DFT results

crystal	case	method	remark	Gibbs free energy of the product complex relative to the separated reactants at 25 °C [kJ/mol]
aqueous Zr(OH)3-OZr(OH)3 + HF2⁻ reaction (Zr–O cleavage, ZrO2 cluster model)	4 added explicit waters, c(etchant) = 1 mol/L, via initial addition of the new group to the metal	PBE0-D3(BJ)/SMD//B3LYP-D4	this method missed its lab check; includes the metal's uptake of water; the metal may hold too few waters; forms with a further bridge, which can be much lower, were left out	-108.7
nucleophilic cleavage by F⁻ of the Si–N bond in the Si(OH)3-NHSi(NH2)3 cluster model of Si3N4 in aqueous media	microsolvated by 3 extra waters, 1 mol/L etchant, associative route	PBE0-D3(BJ)/SMD//B3LYP-D4	this method missed its lab check	-0.3